Computed values

crystal  symmetry  system  functional  remark  result  experiment
Al2InSb3  Imm2, #44  -  DFT-PBE  -  shear modulus (Hill average) 25.56 GPa; Young's modulus (Hill average) 64.45 GPa  -
silver copper selenide (AgCuSe)  Cmcm, #63  P = 20 GPa  DFT-HSE06  -  calculated band gap 0.00 eV  -
HfZr2TiO8  Pmm2  -  optB88-vdW  doubtful: it includes the strain energy of another functional's geometry  formation energy -3.63 eV per atom  -
InTe  P-6m2  -  PBE+D3(BJ)  -  lattice constant a 4.310 Å; lattice constant c 17.30 Å; density 5.787 g/cm³; mean distance to the nearest neighbour 2.815 Å; shortest distance from Te to its first shell of neighbours 2.851 Å; longest distance from Te to its first shell of neighbours 2.853 Å  InTe (I4/mcm): density = 6.29 g/cm³ (298 K)
AlMn3  I4/mmm, #139  (001) plane strained biaxially by +1%  optB86b-vdW  -  magnetic moment 0.32 μB per atom  -
WS2  -  sheet, +1% uniaxial strain along a shortest lattice vector, other dimensions held  DFT-PBE  -  electron affinity 3.96 eV  -
WMoS2Se2  P3m1  +4.5% biaxial strain in the (0001) plane  rev-vdW-DF2  -  lowest optical phonon at the zone centre (negative if imaginary) 16.52 cm⁻¹  -
FeNb4Si  P4/mcc, #124  -  DFT-PBE  -  lattice constant a 6.194 Å; lattice constant c 5.098 Å  -